Rh5SnB2 (space group Immm) was studied in DFT-r2SCAN, where its N(EF) with SOC equals 0.53 per eV per atom.

V12AuGa3 (space group Pmmm) was studied in DFT-r2SCAN, where its N(EF) with SOC equals 0.95 per eV per atom.

La4Ni2Sn5 (space group C2/m) was studied in DFT-r2SCAN, where its N(EF) with SOC equals 0.54 per eV per atom.

FePt5Bi (space group P4/mmm) was studied in DFT-r2SCAN, where its N(EF) with SOC equals 0.50 per eV per atom.

Within DFT-r2SCAN, Cu4Sb (space group I4/m) is found to have a N(EF) with SOC of 0.29 per eV per atom.

Within r2SCAN+rVV10, ordered Hf0.2Ti0.8Se2 (space group P-3m1) is found to have a N(EF) with SOC of 0.14 per eV per atom.

Within DFT-r2SCAN, PaRu3Ga2 (space group P-3m1) is found to have a N(EF) with SOC of 0.35 per eV per atom.

Zr4Pt (space group I4/m) was studied in DFT-r2SCAN, where its N(EF) with SOC equals 0.87 per eV per atom and its cohesive energy including spin-orbit coupling equals 5.93 eV/atom.

Within DFT-r2SCAN, Au2GaBi (space group R-3m) is found to have a N(EF) with SOC of 0.39 per eV per atom.

YNiBi2 (space group P4/nmm) was studied in DFT-r2SCAN, where its N(EF) with SOC equals 0.55 per eV per atom.

LaAu6In2 (space group Immm) was studied in DFT-r2SCAN, where its N(EF) with SOC equals 0.34 per eV per atom.

W2Ni5Ir2 (space group P-1) was studied in DFT-r2SCAN, where its N(EF) with SOC equals 0.81 per eV per atom and its cohesive energy including spin-orbit coupling equals 5.72 eV/atom.